Computed values

A neutral interstitial hydrogen atom (Hᵢ) in Ba1 Nb2 O6 Pb1 (space group Fm3̄m) (supercell of 30 atoms) was studied in PBEsol, where its maximum displacement of a host atom from its unrelaxed position equals 0.561 Å.